* TaVS4 in P-6m2, Cr substituting for Ta, 1 in 4: PBE+D3(BJ) lattice parameter a 3.205 Å, unit-cell parameter c 11.75 Å, avg. dopant–NN distance (6 neighbors) 2.358 Å, relative change in volume per atom -2.085 %
* In<sub>6</sub>SbAs<sub>4</sub>P in #8: MACE-MPA-0+D3(BJ) (machine-learned potential) K<sub>0</sub> 57 GPa
* Cd<sub>5</sub>HgSe<sub>2</sub>Te<sub>4</sub> in #156, chlorine substituting for selenium (site 2 of 2), 1 of 6 replaced: DFT (LDA) (remark: doubtful: the moment doesn't fit the electron count, so bands are partly filled on this k-mesh) calculated HOMO-LUMO gap 0.000 eV
* WMoS<sub>3</sub>Se in #156, neutral selenium vacancy, supercell of 24 atoms: r2SCAN+rVV10 calculated max. energy gap near E<sub>F</sub> 0.282 eV, calculated HOMO-LUMO gap 0.282 eV
* cuprite (Cu<sub>2</sub>O), (111) surface, 7.3 Å thin film: DFT-PBEsol mean nearest-neighbor separation 1.830 Å, slab thickness d between the centres of the outermost atoms 6.190 Å, minimum interatomic distance 1.813 Å
* diamond (C), (110) surface, H-passivated thin film, t = 16.4 Å: PBE0@PBE electron affinity 0.53 eV
* (001)-oriented Na<sub>2</sub>CuInP<sub>2</sub> surface in #115, 7.1 Å thin film: DFT-PBE electron affinity 2.08 eV
* Sc<sub>2</sub>AlGaO<sub>6</sub> in #146: DFT-PBE atomic volume 10.6 A^3/atom
* VTaC<sub>2</sub> in #123: DFT-PBE K<sub>0</sub> 308 GPa
* (001)-oriented LiAlO<sub>2</sub> surface in #92, 7.8 Å thin film: DFT-PBEsol mean nearest-neighbor separation 1.755 Å, slab thickness d between the centres of the outermost atoms 6.429 Å, minimum interatomic distance 1.669 Å
* PdAu in R-3m, (11-20) surface, 9.8 Å film: EAM (force field) surface energy σ 1.43 J m⁻²
* Ru<sub>2</sub>Cl<sub>3</sub>Br<sub>3</sub> in #38: rVV10 average DOS within approximately ±0.4 eV of the Fermi level 0.604 states/eV per atom, G<sub>VRH</sub> 8.90 GPa, E<sub>Hill</sub> 23.58 GPa
* Ge<sub>2</sub>SSe in #11: DFT (LDA) electron effective mass 0.19 m0
* (010)-oriented TaNbAs<sub>2</sub> surface in #44, 3.4 Å thin film: DFT-PBEsol ionization potential (IP) 4.97 eV
* Ge<sub>2</sub>SiN<sub>4</sub> in #160, neutral silicon on the germanium site (4-fold site), supercell of 28 atoms: optB88-vdW calculated max. energy gap near E<sub>F</sub> 1.862 eV, calculated HOMO-LUMO gap 1.862 eV
* (010)-oriented NaCuO<sub>2</sub> surface in #12, 6.9 Å thin film: DFT-r2SCAN surface energy σ 2.10 J m⁻²